reaction Ti(CH3CH(CH3)O)2* → Ti(CH3CH(CH3)O)(CH3C(CH3)O)* + H* on N/Ti-terminated TiN(100); rev-vdW-DF2 (remark: the barrier may be too low, as DFT didn't follow the whole path); C-H distance in the transition state (breaking bond) 1.53 Å; magnitude of the transition state's imaginary frequency (rigid slab) 913 cm-1; net Bader charge on the adsorbate in the transition state -0.24 e; zero-point correction to the forward barrier -0.16 eV